We ran RPA@r2SCAN on V4Cr (I4/m) and found that its energy of formation is -0.03 eV/atom.
When CdHg3Zn2Se6 (P1) is calculated with vdW-DF-C09 (remark: doubtful: it includes the strain energy of another functional's geometry), the energy of mixing from Cd2ZnSe3 and Hg2ZnSe3 in the Imm2 structure is 0.971 meV/atom.
When Be3HgZn2Te6 (P3m1) is calculated with HSE, the theoretical band gap is 1.53 eV.
When Hg8S6TeSe (Pm) is calculated with vdW-DF3-opt1, the volume is 27.4 Å³/atom.
We ran DFT-LDA on CuGaSTe (I212121) and found that its theoretical smallest direct gap is 0.453 eV.
We ran rigid-ion Morse (force field) on SrZrO3 (Pnma) (+2.25% shear strain between [010] and [100]) and found that its energy relative to the unstrained cell is 1.768 meV/atom and its shear stress is 1.795 GPa.
We ran PET-OMAD-S (machine-learned potential) on NiAs-type PtSn (P63/mmc) (+0.8% biaxial strain in the (11-20) plane) (remark: without LO-TO splitting) and found that its top optical phonon is 178 cm-1.
When CaAlIn (I4/mmm) is calculated with HSE, the theoretical band gap is 0.00 eV.
When Ba3La (Pmm2) is calculated with mBEEF, the energy of formation is 0.19 eV/atom.
We ran HSE on Ba4Li3AgP4 (Imm2) and found that its theoretical band gap is 1.42 eV.
When BaCaF2Br2 (P4mm) is calculated with GGA-PBEsol (remark: without LO-TO splitting), the top optical phonon is 286 cm-1.
We ran GGA-PBEsol on Cs3AgF6 (P-1) (pressurized to 4 GPa) (remark: doubtful: the cells may be in different spin or electronic states, so their differences needn't come from the stated change) and found that its density is 5.329 g/cm³, its mean distance to the nearest neighbour is 2.324 Å and its mean distance from the Ag site to its 6 nearest neighbours is 2.115 Å.